α-cristobalite SiO2(101) with a single-silanol density of 4.9 nm⁻², band of the Hf-O stretch of OH bonded to Hf (mixed with the bend of OH bonded to Hf; the 2nd highest in wavenumber of 3 such; one mode per cell) at the reacting site before the step Hf-O-H* + GaMe3 → Hf-O-GaMe2* + CH4 (earlier: HfCl4 binds at O-H and loses Cl as HCl, then H2O replaces the grafted group's Cl with OH, releasing HCl (three times)), lateral cell size 1.6 nm² | r²SCAN+rVV10 (remark: not checked against measurements; less sure, as it couples to atoms that were held) | infrared intensity (per cell, field normal to the surface) 1.0 km/mol